Crystal & Case & Functional & Remark & Activation energy E$_a$ with respect to the adsorbed reactant state [eV] & Transition-state energy relative to the separated reactants [eV] & Reverse activation energy [eV] \\
\hline
hydroxylated (101) face of α-cristobalite (SiO$_2$) bearing 4.9 Q³ silanols per nm² & etch step (*O)3SiF + HF(g) → (*O)2SiF2 + *OH (HF breaking the Si-O back bond; biaxially strained by +2%), lateral cell size: 1.70 nm² & HSE06-D3(BJ)//r²SCAN+rVV10 with a ωB97M-V cluster correction & r2SCAN+rVV10 missed its lab check on barriers; a higher saddle may lie on the way & 1.64 & 0.93 & 1.00 \\